{"formula": "low-density amorphous structure of InGaZnO4 at 5.24 grams per cubic centimetre", "case": "O atom (bonded to 1 In and 2 Ga; 3.04 Å from the defect) at interstitial H (charge -1; as H on metal; nearest metals In at 1.8 Å, In at 1.9 Å, Zn at 2.6 Å, Ga at 2.8 Å and In at 3.4 Å)", "xc": "LAK on r2SCAN geometries", "remark": "such values missed their lab check; a learned potential made the glass; usually not the lowest form at this charge; includes a lasting rearrangement of the glass", "quadrupole coupling C_Q of ¹⁷O [MHz]": 4.45}